clean GaN(10-10), ordered monolayer of the carboxylic acid C5H10O2 (R-COOH → RCOO* + H*, R = butyl, H* on a surface anion), grafting density 2.43 molecules/nm², 2 per simulation cell / r2SCAN+rVV10 on rev-vdW-DF2 geometries (remark: not checked against measurements) / reaction energy per molecule relative to the uncoated surface and gas-phase molecules (negative = favorable) -4.04 eV
amorphous InGaZnO4 (cooled at 3 K/ps), Zn atom (bonded to 4 O; to 5 O without the defect; 3.64 Å from the defect) at interstitial H (charge -1; as H on metal; nearest metals Ga at 1.8 Å, In at 1.9 Å, Ga at 2.6 Å, In at 2.8 Å and Zn at 3.5 Å) / HSE06 on r2SCAN geometries (remark: such values missed their lab check; a learned potential made the glass; usually not the lowest form at this charge; includes a lasting rearrangement of the glass) / zinc-67 quadrupolar coupling C_Q -29.5 MHz
decomposition of SiH₃CH₃* to SiH₂CH₃* + H* over Ni/Si-terminated NiSi(111) in the presence of preadsorbed atomic chlorine (6.9 atoms/nm²), surface cell area 1.16 nm² / rev-vdW-DF2 (remark: this method missed its lab check on clean surfaces' barriers; the saddle has no imaginary mode on a rigid slab; the surface itself rearranges) / activation energy from the adsorbed reactant 0.36 eV
titanium dioxide (TiO₂) (No. 136), (111)-oriented surface, rutile-type structure, 15.3 Å slab, relaxed in the 1×1 cell, a corrugated cut whose sides interlock by 0.24 Å, with O outermost on both sides / r²SCAN (remark: may depend on the slab's thickness; the clean faces are a reconstruction, which may need heat to form; may be a surface state) / smaller of the 2 distinct ionization energies 6.90 eV / depth of the highest occupied level below the vacuum level, larger of 2 distinct values 9.38 eV
amorphous Ga-Zn oxide (Ga:Zn = 1:5), Zn atom (bonded to 4 O; 2.47 Å from the defect) at an O vacancy with one H 2.5 Å away (charge -1; as H on metal; the missing O was bonded to 1 Ga and 3 Zn; the metals nearest to the vacant site are Ga at 1.6 Å, Zn at 1.6 Å, Zn at 1.7 Å, Zn at 2.5 Å and Ga at 3.2 Å) / LAK on r2SCAN geometries (remark: such values missed their lab check; a learned potential made the glass; metals trap two of the electrons, and in HSE06 such forms are almost never as stable as charge +1) / zinc-67 quadrupolar coupling C_Q 33.5 MHz
tungsten (W) (No. 223), A15, [100](011) shear, all other σij = 0 / r²SCAN / minimum W–W distance at maximum stress among atoms that are neighbors in the unstrained crystal 2.56 Å / d_max(W–W) at peak stress over the neighbour pairs of the undeformed lattice 3.06 Å
breakdown of CHCHCHCCH already adsorbed on Co/Si-terminated CoSi₂(110) into CHCCH* and C₂H₂* / rev-vdW-DF2 (remark: this method missed its lab check) / activation energy from the adsorbed reactant 1.71 eV
I/Rh(100) with 0.9 I atoms nm⁻² adsorbed on the originally clean surface, reaction 1/2 I2(g) → I(surface), 1.15 nm² surface cell / rev-vdW-DF2//r2SCAN+rVV10 (remark: r2SCAN+rVV10 missed its lab check) / integral reaction energy at this coverage, averaged from zero coverage -2.71 eV
tungsten disulfide (WS₂), recoiling S atom, 2H stacking, 3 W nearest neighbours, 0 K, 150-atom cell with r2SCAN+rVV10 lattice parameters, initial velocity roughly 3° from [0001], at 47° to a bond, line of flight passing 0.2 Å from the S atom 3.1 Å ahead, individual trajectory for a 35.7 eV recoil / r2SCAN molecular dynamics (remark: may be off, as a trajectory didn't conserve energy well) / primary knock-on atom (PKA) kinetic energy Ek at a simulation time of 38.94 fs 3.89 eV / primary knock-on atom (PKA) kinetic energy Ek at a simulation time of 59.87 fs 1.09 eV / primary knock-on atom (PKA) kinetic energy Ek at a simulation time of 87.72 fs 1.06 eV / primary knock-on atom (PKA) kinetic energy Ek at a simulation time of 132.47 fs 3.45 eV / primary knock-on atom (PKA) kinetic energy Ek at a simulation time of 196.49 fs 5.21 eV / primary knock-on atom (PKA) kinetic energy Ek at a simulation time of 296.44 fs 0.44 eV
V_O–Cl complex near the Al₂O₃/cation-terminated In₀.₅Ga₀.₅As(001) interface, interface 1 (cation-terminated upper (001) face of In₀.₅Ga₀.₅As under Al₂O₃), 0.1 Å into In₀.₅Ga₀.₅As / HISS (remark: one site in one model; includes a wider rearrangement of the stack; not checked against measurements) / E_bind of Cl (isolated-atom reference, positive = stable against loss of the atom), same charge +1 with and without the atom 3.42 eV / energy released on binding a free Cl atom when EF lies at the top of the In₀.₅Ga₀.₅As valence band 3.15 eV / energy cost of removing the bound Cl as a free atom with EF at mid-gap of In₀.₅Ga₀.₅As 2.73 eV / energy gain on capture of a neutral Cl atom from vacuum (Fermi level at the In₀.₅Ga₀.₅As conduction-band minimum, positive if exothermic) 2.31 eV
amorphous In-Ga-Zn oxide (In:Ga:Zn = 4:1:1), O atom (bonded to 2 In and 1 Ga at 1.80 to 2.11 Å), defect-free, quenched sample 5 / r2SCAN with semicore states (remark: such values missed their lab check; a learned potential made the glass) / NQCC C_Q for ¹⁷O 5.45 MHz
amorphous In-Ga-Zn-O (In:Ga:Zn = 3:2:1), O atom (bonded to 1 In, 1 Ga and 1 Zn; 3.67 Å from the defect) at an O vacancy holding one H (charge +1; as H on metal; the missing O was bonded to 1 In, 1 Ga and 1 Zn; nearest metals Ga at 1.8 Å, Zn at 1.9 Å, In at 2.3 Å, Ga at 3.2 Å and Ga at 3.5 Å) / r²SCAN (remark: such values missed their lab check; a learned potential made the glass) / NQCC C_Q for ¹⁷O 5.23 MHz / asymmetry parameter η of the electric field gradient tensor 0.59